Rh6Sn5Bi (space group P21/m); DFT (r2SCAN); shear modulus 48 GPa; Young's modulus (Y) 129 GPa
Cs4BiSb3 (space group P21, No. 4); DFT (r2SCAN); shear modulus 5 GPa; Young's modulus (Y) 13 GPa
Mo3O7F2 (space group C2, No. 5); DFT (r2SCAN); shear modulus 91 GPa; Young's modulus (Y) 235 GPa
SrLa3Te4 (space group Pm-3m, No. 221); DFT (r2SCAN); shear modulus 27 GPa; Young's modulus (Y) 69 GPa
BiMgAlS4 (space group P4/nnc, No. 126); DFT (r2SCAN); shear modulus 12 GPa; Young's modulus (Y) 32 GPa
W2GeSi3 (space group P4mm); DFT (r2SCAN); shear modulus 194 GPa; Young's modulus (Y) 451 GPa
PtGeSe (space group Pca21); r²SCAN+rVV10; shear modulus 79 GPa; Young's modulus (Y) 200 GPa
zirconium oxide (space group Pca21, No. 29); DFT (r2SCAN); shear modulus 107 GPa; Young's modulus (Y) 273 GPa [experiment: ZrO2 (monoclinic, P21/c): shear modulus 97 GPa (polycrystal, extrapolated to zero porosity); ZrO2 (phase not stated): Young's modulus 200 GPa (structural ceramic)]
MnScO3 (space group P63cm); r²SCAN+U; shear modulus 78 GPa; Young's modulus (Y) 207 GPa
HfNbC2 (space group P63/mmc, No. 194); DFT (r2SCAN); shear modulus 190 GPa; Young's modulus (Y) 462 GPa
MgHfN2 (space group R-3m, No. 166); DFT (r2SCAN); shear modulus 144 GPa; Young's modulus (Y) 347 GPa
Sr5Ti8Sn3O24 (space group Pmm2, No. 25); DFT (r2SCAN); shear modulus 40 GPa; Young's modulus (Y) 101 GPa